Calculated properties

r²SCAN on HSE06 geometries gives a substitutional Zn atom in carbon (C) in Fd-3m (charge 0, spin 1, about C2v symmetry, nucleus: C with 4 C at 1.50 to 1.56 Å, 1.5 Å from the atom with the most spin, mean of 2 alike) (remark: in a test radical the isotropic part was over 25% off the all-electron value) an isotropic ¹³C hyperfine coupling a of -5.34 MHz and an axial ¹³C hyperfine coupling b (A∥ = a + 2b) of 1.36 MHz. DD-PBE0 on HSE06 geometries predicts that a Ru interstitial defect in 4H-carborundum (4H polytype, charge -1, spin 1/2, about C1 symmetry, nucleus: C with 4 Si at 1.80 to 2.02 Å and 1 Ru at 2.17 Å, 2.17 Å from the atom with the most spin) has an isotropic ¹³C hyperfine coupling a of 1.87 MHz, an axial ¹³C hyperfine coupling b (A∥ = a + 2b) of 4.14 MHz and a net spin on the atom (in its Voronoi cell) of 0.043 electrons.